Simulation summary

[DFT-PBEsol] Ba2FeNbO6 (P4/mmm, no. 123), ε_[100] = +1%, uniaxial (remark: not the ground state): DOS near E_F (about ±0.2 eV) = 0.266 states/eV per atom, spin polarization near the Fermi level = -40.74 %, maximum spin magnetic moment on a single atom = 3.321 μB, strain energy = 0.937 meV/atom, σ (uniaxial, tension positive) = 2.417 GPa
[DFT (r2SCAN)] HfN4Ti2Zr (R3m, no. 160): DOS near E_F (about ±0.2 eV) = 0.341 states/eV per atom
[LDA (VWN)] simple cubic Sb (remark: doubtful): DOS near E_F (about ±0.2 eV) = 0.482 states/eV per atom
[DFT-PBE] O6RuSnSr2 (I4/m, no. 87), under 5 GPa pressure: DOS near E_F (about ±0.2 eV) = 0.488 states/eV per atom, spin polarization near the Fermi level = -99.86 %, maximum spin magnetic moment on a single atom = 1.315 μB
[DFT-PBE] AlAs4Sb3 (Pmm2, no. 25): DOS near E_F (about ±0.2 eV) = 0.189 states/eV per atom
[revTPSS] ZrNbO4 (P-4m2), +1.5% biaxial strain in the (001) plane (remark: doubtful: the average over energy may be far from the value at the Fermi level itself, and can even change the other way): DOS near E_F (about ±0.2 eV) = 0.634 states/eV per atom
[DFT-PBE] FeCoMnNi (Pmmm), on the lattice of FeCoPtNi: DOS near E_F (about ±0.2 eV) = 1.622 states/eV per atom, spin polarization near the Fermi level = -13.54 %, maximum spin magnetic moment on a single atom = 2.760 μB
[DFT-PBE] Cu5Ge2 (R-3m, no. 166), (0001)-plane biaxial strain: -3.6%, cell clamped out of plane: DOS near E_F (about ±0.2 eV) = 0.306 states/eV per atom, average of the two in-plane principal stresses (tension taken as positive) = -11.70 GPa